At the r2SCAN+D4 level, NbSI3 [Pna2_1] shows a bulk modulus of 11 GPa.

At the GGA-PBEsol level, TcBe [Pmma] shows a bulk modulus of 205 GPa.

According to r2SCAN+rVV10, BaCu2 [P6/mmm] has a bulk modulus of 46 GPa.

According to r²SCAN, MoIr [P-6m2] has a bulk modulus of 329 GPa.

According to r²SCAN, AcCd2 [Imma] has a bulk modulus of 46 GPa.

At the r2SCAN+rVV10 level, PoTe [P3_221] shows a bulk modulus of 31 GPa.

According to GGA-PBEsol, CoNi2Si6 [C2/c] has a bulk modulus of 175 GPa.

At the r²SCAN level, NdRhSn [P-62m] shows a bulk modulus of 108 GPa.

At the r²SCAN level, Ni2FeS3 [Pmmn] shows a bulk modulus of 29 GPa.

At the r²SCAN level, ZrTaC2 [P4/nmm] shows a bulk modulus of 280 GPa.

According to r²SCAN, FeNiAs6 [C2/m] has a bulk modulus of 119 GPa.

According to r2SCAN+U, GaV3O6F2 [Pmm2] has a bulk modulus of 177 GPa.

At the r2SCAN+rVV10 level, HfSnSe4 [P2/c] shows a bulk modulus of 31 GPa.

According to r²SCAN, perovskite LaLuO3 has a bulk modulus of 155 GPa.

At the r²SCAN level, CaDy3Ni6P6O2 [Pmma] shows a bulk modulus of 91 GPa.

According to r²SCAN, Sr2Rh3Ir2B4 [Fmmm] has a bulk modulus of 167 GPa.